Within DFT-r2SCAN, Co2YCaN2 in P-4m2 is found to have a largest atomic magnetic moment of 1.57 μ_B, a μ_0M_s of 0.40 T, a magnitude of the spin polarization at the Fermi level of 98 % and an energy advantage of parallel spin alignment over the best alternative arrangement of 35 meV per magnetic atom.
Fe3MnTiZr in R3m was studied in DFT-r2SCAN, where its largest atomic magnetic moment equals 2.87 μ_B, its μ_0M_s equals 0.95 T and its magnitude of the spin polarization at the Fermi level equals 0.00 %.
Within r2SCAN+rVV10, MnCr2As2 in Imm2 is found to have a largest atomic magnetic moment of 3.83 μ_B, a μ_0M_s of 0.00 T, a magnitude of the spin polarization at the Fermi level of 0.00 % and an energy advantage of parallel spin alignment over the best alternative arrangement of -244 meV per magnetic atom.
SrFe2O4 in P21 was studied in r2SCAN+U, where its largest atomic magnetic moment equals 3.68 μ_B, its μ_0M_s equals 0.00 T and its energy advantage of parallel spin alignment over the best alternative arrangement equals -286 meV per magnetic atom.